Calculated properties

crystal & space group & case & functional & remark & result \\
\hline
TiN(001)/a-Ta$_{2}$O$_{5}$/TiN(001) stack with 5.2 extra O atoms per nm² & - & Ta atom (bonded to 5 O at 1.83 to 2.14 Å; 2.4 Å from the defect's centre; 3.3 Å into the amorphous Ta2O5 from the electrode's outer plane) at an O vacancy (1.9 Å into the amorphous Ta2O5 from the electrode's outer plane) in a stack & LAK ΔSCF on r2SCAN geometries & atoms' shifts narrowly missed their lab check; one small model of the interface; a lower structure may be missing; a final state screened by an electron from the metal, up to 1 eV under the poorly screened one & XPS binding-energy shift of Ta 4f from the same atom's defect-free value 0.06 eV \\
O diffusion along the Σ7 (321)[-111] symmetric tilt grain boundary in fcc Ir & - & - & RPBE & the same calculation in r2SCAN missed its lab check & segregation energy relative to the most stable site in bulk Ir (negative = favourable) -1.14 eV \\
Pca2_1 HfO$_{2}$ (100) slab in vacuum (6 cation layers) & - & P ∥ c, 2 HCl(ads) per face, 25 Å² cell & HSE06 on r2SCAN+rVV10 geometries & not checked against measurements; the bare film is only metastable & [E(slab + n HCl) − E(bare slab) − n E(HCl)]/n -1.139 eV \\
α-cristobalite SiO2(101) with 4.9 single silanols per nm² & - & surface O atom (bonded to Si, and to Bi of the adsorbate; 0.4 Å below the adsorbate-free surface's top heavy atom) beside the adsorbed product of the step O-BiCl2* + Sb(SiMe3)3 → O-BiCl(Sb(SiMe3)2)* + SiMe3Cl (earlier: BiCl3 binds at O-H and loses Cl as HCl), coverage 0.61 per nm² & r2SCAN ΔSCF on r2SCAN+rVV10 geometries & its lab check passed, but had no case like this; the product may have lower forms & initial-state term of ΔE$_{B}$(O 1s) relative to the substrate line -0.66 eV \\
transition state of the gas-phase ligand exchange Ru(C2H5)Cp(CO)2 + SiH(CH3)3 → RuHCp(CO)2 + Si(CH2CH3)(CH3)3 & - & singlet-state reaction & ωB97X-D3(BJ) & - & distance between the Si and C atoms of the bond being made 2.18 Å; forming-bond Si-C Mayer BO 0.58 \\
cubic yttrium sesquioxide & - & Si$_{Y}$–N$_{O}$ complex, charge 0, C1 symmetry, local vibrational mode: the 3rd highest of 4 & HSE06 at r2SCAN's lattice & its lab check passed, but had no case like this & harmonic vibrational frequency 703 cm^-1 \\
hydrogen-passivated Si$_{0.5}$Ge$_{0.5}$(100)-2×1 surface (one H on each dimer atom) & - & surface Si atom (bonded to 3 Ge, and to Ti of the adsorbate; level with the adsorbate-free surface's top heavy atom) beside the adsorbed product of the step Si-H* + TiCl4 → Si-TiCl3* + HCl, θ = 0.82 nm⁻² & r2SCAN ΔSCF on r2SCAN+rVV10 geometries & its lab check passed, but had no case like this; one random arrangement of the alloy; the product may have lower forms & Si 2p3/2 core-level binding energy (CLBE, from the surface's pre-adsorption vacuum level, aligned to one measured peak) 103.75 eV; ΔBE(Si 2p3/2) vs. the substrate peak -0.21 eV; initial-state term of ΔE$_{B}$(Si 2p3/2) relative to the substrate line -0.19 eV; Si 2p3/2 final-state shift vs. the substrate line -0.02 eV \\
reaction Ni(iPr-amd)2(g) + Al(C2H5)3(g) → NiAl(s) + HiPr-amd(g) + CH3CHCH2(g) + CH3CCH(g) + CH3CN(g) + 3 C2H4(g) + 3 H2(g) + 1/2 N2(g) & - & HiPr-amd: N,N'-diisopropylacetamidine, iPr-amd: N,N'-diisopropylacetamidinate & optB88-vdW//rev-vdW-DF2 & this method missed its lab check, putting depositions too far uphill & ΔE$_{rxn}$ (electronic) 5.03 eV; Gibbs free energy of reaction at 200 °C and 1 bar partial pressure of each gas -2.07 eV; Gibbs free energy of reaction at 300 °C and 1 bar partial pressure of each gas -3.32 eV; Gibbs free energy of reaction at 400 °C and 1 bar partial pressure of each gas -4.57 eV \\
aqueous H$_{3}$O⁺-assisted acid hydrolysis of the Si-H bond in the Si model cluster SiH$_{2}$(SiH$_{3}$)-H & - & 3 additional explicit water molecules, 1 M etchant, direct pathway without adduct formation & LC-ωPBE-D3(BJ)/SMD//B3LYP-D4 & this method missed its lab check; a structure keeps a stray imaginary mode; probably too high, as the hydronium must stay beside the bond & ΔG$_{PC}$ relative to isolated reactants (T = 25 °C) 3.3 kJ/mol \\
bare TiN(100) & - & B atom (bonded to 3 C, and to N of the surface) of intact adsorbed BMe3, coverage 0.86 per nm² & RPBE ΔSCF on r2SCAN+rVV10 geometries & not checked against measurements; the hole is probably overscreened in this small cell & core-level B 1s binding-energy shift (relative to B bonded to 3 C in gaseous BMe3, after adding the adsorbate-free surface's work function) -3.19 eV \\
SiI3OC(CH3)(CHC(CH3)(O)) adsorbed on Ni/Si-terminated NiSi(010) (axes b < a < c) & - & - & r2SCAN+rVV10//rev-vdW-DF2 & the same calculation in rev-vdW-DF2 missed its lab check on binding energies; a lower, chelated state may have been missed & Gibbs adsorption energy within the harmonic approximation at 200 °C and 10 Pa -1.70 eV; Gibbs adsorption energy within the harmonic approximation at 300 °C and 10 Pa -1.35 eV; Gibbs adsorption energy within the harmonic approximation at 400 °C and 10 Pa -1.01 eV \\
polar orthorhombic (Pca21) Hf0.5Zr0.5O2 with Ba on 3.12% of the cation sites and compensating vacancies on 1.56% of the O sites & - & (001) film at -3% biaxial strain, one quasi-random Zr16Hf15BaO63 cell, lowest unconstrained path found for polarization reversal in 32 formula units & HSE06 on r2SCAN+rVV10 geometries & not checked against measurements; the path passes a structure below both polar states & polarisation switching barrier 27.0 meV per formula unit \\
AlN(0001) slab with three F adatoms per four first-layer Al atoms & - & surface Al atom (bonded to 3 N and F; 1.8 Å below the adsorbate-free surface's top heavy atom; one of 2 alike) beside intact adsorbed EtOH, θ = 1.00 nm⁻² & r2SCAN+rVV10 & the slab has an unscreened polarization field; a bond of the surface opens & smallest bond length d(Al–N) 1.86 Å; max. Al-N bond distance 1.93 Å; r(Al-F) 1.95 Å \\
orthorhombic silicon carbodiimide nitride & Aea2, no. 41 & Gd$_{C}$ defect & DD-RSH-CAM & - & nearest-neighbour Gd–N distance, charge state +3 2.27 Å; distance of the Gd atom from the lattice site, charge +3 2.16 Å; nearest-neighbour Gd–N distance, charge state +1 2.16 Å; distance of the Gd atom from the lattice site, charge +1 1.89 Å; nearest-neighbour Gd–N distance, charge state 0 1.98 Å; distance of the Gd atom from the lattice site, charge 0 1.74 Å \\
amorphous InGaZnO_x (In/Ga/Zn molar ratio 2/1/2) & - & O atom (bonded to 1 In and 3 Zn; 2.84 Å from the defect) at an O vacancy (charge 0; the missing O was bonded to 1 In and 3 Zn; nearest metals Zn at 1.5 Å, In at 1.9 Å, Zn at 2.3 Å, Zn at 2.5 Å and Zn at 3.7 Å) & r2SCAN & such values missed their lab check; a learned potential made the glass & ¹⁷O NMR quadrupolar coupling parameter C_Q 4.78 MHz; electric field gradient asymmetry parameter 0.53 \\
trigonal ditantalum carbide & P-3m1, no. 164 & vacancy-mediated Re diffusion, substitutional on the Ta site, paired with V_Ta & RPBE on r2SCAN geometries & not checked against measurements; a structure wasn't relaxed in its final electronic state; activation energies built on it missed their lab check & migration energy in the (001) plane 3.77 eV; upper bound on the 3D migration barrier 4.03 eV; peak energy of the highest impurity–vacancy exchange step, measured from the most strongly bound impurity–vacancy pair 3.77 eV \\
thermal ALD of Mo on Mo(321) from Mo(N(CH3)2)4, then NH3 & - & doses: 10 Pa for 2 s then 100 Pa for 10 s, with 5 s purges & a mean-field microkinetic model on rev-vdW-DF2 (worse than guessing on published processes) & this model missed its lab check; every site acts as a step edge in the model; the model has no sink for the precursor's carbon, so any that stays limits growth; saturation is unsure, as dense layers rebuild the surface; no growth of Mo, with solid C favoured; that may be false, as this functional puts deposition too far uphill & net Mo atom uptake per ALD cycle at 300 °C 0.00 atoms/nm² \\
hexagonal tungsten monocarbide & P-6m2, no. 187 & Zr$_{W}$ defect, element-rich limits at μ$_{i}$ = μ$_{i}$(pure element) or where a vacancy formation energy reaches zero, other compounds neglected & PBEsol on r2SCAN geometries & not checked against measurements; may not be converged with the cell's size & Zr impurity formation energy in the W-rich limit, referenced to bulk Zr 1.08 eV; Zr impurity formation energy in the C-rich limit, referenced to bulk Zr 0.59 eV \\
gaseous Ru(CO)3(PMe3) & - & name: tricarbonyl(trimethylphosphine)ruthenium & binary-encounter-Bethe (BEB) theory on G0W0 levels//ωB97X-D3(BJ) & not checked against measurements & total cross section for ionization by electron impact at 8 eV 0.226 Å²; total cross section for ionization by electron impact at 10 eV 1.32 Å²; total cross section for ionization by electron impact at 12 eV 2.70 Å²; total cross section for ionization by electron impact at 15 eV 5.06 Å²; total cross section for ionization by electron impact at 20 eV 11.2 Å²; total cross section for ionization by electron impact at 30 eV 20.2 Å² \\
HfZrO4 & P-1 & Co on Hf's site, an ordered alloy & DD-RSH-CAM & this method missed its lab check on levels & ZPL energy for electron capture by the -1 charge state 3.80 eV; Franck–Condon shift for electron capture at charge -1 1.18 eV; mean phonon energy ħω for electron capture at q = -1 74 meV; lower-bound estimate of the Huang–Rhys parameter S for electron trapping in charge state -1 16.0; classical activation energy for non-radiative electron capture by a centre of charge -1 1.45 eV; photoluminescence peak energy for radiative recombination of a conduction-band electron with the defect in charge state -1 2.62 eV \\
Si2N2O & - & recoiling N atom, sinoite structure, axes c < b < a, bonded to 3 Si, 200-atom cell at 0 K, kicked along [-0.82 0.89 1], 38° from pointing at a bonded neighbour, on a line that passes 1.0 Å from the O atom 2.5 Å ahead, one trajectory after a recoil of 20.6 eV & r2SCAN molecular dynamics & - & PKA displacement at t = 25.89 fs 2.21 Å; PKA displacement at t = 38.94 fs 2.79 Å; PKA displacement at t = 60.3 fs 3.26 Å; PKA displacement at t = 87.99 fs 3.30 Å; PKA displacement at t = 130.09 fs 3.39 Å; PKA displacement at t = 196.18 fs 3.46 Å \\
dangling bond of Si3≡Si• type near the Si(001)/SiO$_{2}$ interface (model 3) & - & 0.8 Å into the Si from interface 2, total charge 0, reaction: Si• + H2O → Si-OH + H & HISS & one path at one site in one model; the bonds that change differ from those named; the released atom ends up bonded, not free; the products have a lower arrangement; not checked against measurements & energy of the reaction-path end point relative to the neutral dangling bond and H$_{2}$O at infinite separation 0.11 eV \\
a-Al$_{2}$O$_{3}$ (7.2 OH/nm²) & - & surface O atom (bonded to 2 Al; accepting an H bond from N; 1.0 Å below the adsorbate-free surface's top heavy atom) beside reacted Ta(NtBu)(NEt2)3 (turned into C16H41N4Ta (with H2 from the slab, on O)), θ = 0.45 nm⁻² & PBEsol ΔSCF on r2SCAN+rVV10 geometries & its lab check passed, but had no case like this; one small patch, and a learned potential made the glass; the surface is metastable, as it has a lower form; other products may be lower & O 1s core-level binding energy (CLBE, from the surface's pre-adsorption vacuum level, aligned to one measured peak) 534.57 eV; ΔBE(O 1s) vs. the substrate peak -1.47 eV \\
monoclinic zirconium(IV) oxide & - & O$_{i}$–Nb$_{Zr}$ complex, charge -2, spin 1/2, about C1 symmetry, nucleus: O with 2 Zr at 2.05 to 2.08 Å and 1 Nb at 2.14 Å, 2.14 Å from the atom with the most spin & PBEsol on HSE06 geometries & - & isotropic hyperfine parameter a for ¹⁷O 1.04 MHz; ¹⁷O anisotropic hfi parameter (A∥ − a)/2 -2.14 MHz; ¹⁷O quadrupole coupling constant 2.26 MHz; atomic spin population (Voronoi partitioning) 0.017 electrons \\
oxidation of a model Si(100) site by H$_{2}$SO$_{5}$ in water (Si-Si bond of SiH$_{2}$-Si, edge of a Si10 cage with H caps) & - & +3 explicit H2O, [preassociated etchant] = 1 M, one-step oxidation & ωB97M-V/C-PCM//B3LYP-D4 & this method missed its lab check & G$_{rel}$ of the reactant complex (RC) at 25 °C, with the infinitely separated reactants set to zero 38.8 kJ/mol; relative Gibbs energy of the TS referenced to separated reactants (2 Si-O bonds formed, Si-Si bond broken, O-O bond broken, 2 H transferred, 25 °C) 164.6 kJ/mol; ΔG$_{PC}$ relative to isolated reactants (T = 25 °C) -442.3 kJ/mol \\
Hf-for-Se substitution in a freestanding 2H-phase MoSe$_{2}$ monolayer & - & - & r2SCAN+rVV10 & - & equilibrium charge state at midgap 0.00 e \\
thermal ALD of ZrSi2 on Si-terminated ZrSi2(021) (axes c < a < b) from ZrCpCl3, then Si3H8 & - & doses: 10 Pa for 2 s then 100 Pa for 10 s, with 5 s purges & a mean-field microkinetic model on rev-vdW-DF2 (worse than guessing on published processes) & this model missed its lab check; the model has no sink for the precursor's carbon, so any that stays limits growth; no growth of ZrSi2, with solid C favoured; that may be false, as this functional puts deposition too far uphill & net Si atom uptake per ALD cycle at 400 °C 0.00 atoms/nm²; net Zr atom uptake per ALD cycle at 400 °C 0.00 atoms/nm² \\
hydroxylated hexagonal La2O3(0001), with 10.0 OH per nm² & - & Cl atom (bonded to Mo, and to La of the surface; accepting 2 H bonds from O) of intact adsorbed MoO2Cl2, coverage 0.83 per nm² & PBEsol ΔSCF on r2SCAN+rVV10 geometries & not checked against measurements; one of several forms of this termination; the surface is metastable, as it has a lower form; partly dissociated, with a bond stretched by over 18%; a bond of the surface opens; a little less sure, as it converged slowly & Cl 2p3/2 core-level shift (CLS) from the line of Cl bound to Mo in gas-phase MoO$_{2}$Cl$_{2}$ -4.66 eV \\
a-InGaZnO$_{4}$ (cooling rate 270 K/ps) & - & O atom (bonded to 1 In, 1 Ga and 1 Zn; 3.38 Å from the defect) at interstitial H (charge -1; as a hydroxyl; nearest metals In at 2.4 Å, In at 2.6 Å, Zn at 2.6 Å, Zn at 2.8 Å and Ga at 2.9 Å) & LAK on r2SCAN geometries & such values missed their lab check; a learned potential made the glass; it may ionize in a larger cell; metals trap two of the electrons, and in HSE06 such forms are almost never as stable as charge +1; includes a lasting rearrangement of the glass & ¹⁷O NMR quadrupolar coupling parameter C_Q 4.32 MHz \\
single Cs atom on Se-deficient freestanding monolayer InSe, one Se atom removed from the top surface & - & as adsorbed, incident from above & r2SCAN+rVV10 & - & Bader charge of Cs 0.88 e; atomic moment of cesium by Hirshfeld analysis 0.02 μB; total spin magnetic moment 1 μB; nearest-neighbour Cs–Se distance 3.64 Å; nearest-neighbour Cs–In distance 4.02 Å \\
In on Hf's site near the interface of amorphous HfO2 on amorphous InGaZn4O7 & - & 1.1 Å into the amorphous HfO2 from interface 2, at a site bonded to 6 O & HSE06 & one site in one model; involves a charge at which the stack's own anions bond to each other; not converged with the cell's size; this method missed its lab check & E$_{t}$ − E$_{v}$ (+1/-1), a-InGaZn$_{4}$O$_{7}$ 1.42 eV; trap depth below the conduction band of amorphous InGaZn$_{4}$O$_{7}$, +1/-1 transition 1.05 eV; E$_{t}$ − E$_{v}$ (+1/-1), a-HfO$_{2}$ 1.41 eV; trap depth below the conduction band of amorphous HfO$_{2}$, +1/-1 transition 4.15 eV \\
SnSiSSe in SnS-type monolayer form, Si and S up, Sn and Se down & - & uniform ferroelectric switching at fixed lattice constants, s = path length over every atom & r2SCAN+rVV10 & not checked against measurements & polar displacement of the metal atoms along the armchair direction at s = 0.29 Å 0.56 Å; polar displacement of the metal atoms along the armchair direction at s = 0.61 Å 0.34 Å; polar displacement of the metal atoms along the armchair direction at s = 0.91 Å 0.21 Å; polar displacement of the metal atoms along the armchair direction at s = 1.22 Å 0.22 Å; polar displacement of the metal atoms along the armchair direction at s = 1.58 Å 0.09 Å; polar displacement of the metal atoms along the armchair direction at s = 1.94 Å -0.15 Å \\